Calculated properties

We ran WC on BeAg2SiTe4 (space group I-4) and found that its hole eff. mass (directional harmonic avg.) is 0.218 mₑ.
When HfSnGe2O8 (space group Cmmm) is calculated with DFT (LDA), the hole eff. mass (directional harmonic avg.) is 1.502 mₑ.